Crystal; Space group; System; Functional; Remark; Minimum Rh–As interatomic distance in charge state +2 [Å]; off-centre displacement of the Rh atom at charge +2 [Å]; Minimum Rh–As interatomic distance in charge state 0 [Å]; off-centre displacement of the Rh atom at charge 0 [Å]; Minimum Rh–As interatomic distance in charge state -1 [Å]; off-centre displacement of the Rh atom at charge -1 [Å]
Al4Sb3As; No. 215; rhodium substitutional on aluminum, an ordered alloy; r2SCAN+rVV10; this charge state isn't settled; 2.42; 0.14; 2.44; 0.25; 2.43; 0.29